First-principles data

Compound; Space group; Case; experiment; Theory; Remark; Bulk modulus [GPa]
Ga2AlP3; Imm2; -; -; GFN1-xTB (tight binding); -; 69
tetragonal InGaS₂; P4/mmm; -; -; DFT (r2SCAN); -; 69
orthorhombic TiTaAl₆; Cmmm; -; -; PET-MAD-S 1.6 (machine-learned potential); -; 112
monoclinic Mo₃Nb₂Cr₃N₈; Pm; -; -; MACE-MPA-0 (machine-learned potential); "not the ground state; doubtful: it relaxed to a cell whose proportions differ from the given one's by over 8%"; 246
orthorhombic Mg₃CdN₂I₂; Cmm2; -; -; PET-OMat-S (machine-learned potential); -; 49
MoSSe; P-3m1; -; -; DFT (LDA); -; 55
orthorhombic Ag₂CdGeSe₄; Aem2; -; -; PET-OMat-S (machine-learned potential); -; 45
trigonal Pb₂CGe; P3m1; -; -; MACE-MPA-0 (machine-learned potential); -; 50
cubic potassium bromide (KBr); Fm-3m; at the lattice parameters of KI; unstrained KBr (phase not stated): bulk modulus 15.4 GPa (single crystal, 298 K, from cubic single-crystal elastic constants); PBE+D3(BJ); -; 9
tetragonal TaSiC₂; P-4m2; -; -; DFT-PBE; -; 194
Ga6N5P; Cm; -; -; PET-MAD-S 1.6 (machine-learned potential); -; 160
LiCu3In2; P63/mmc; -; -; MACE-MPA-0 (machine-learned potential); -; 54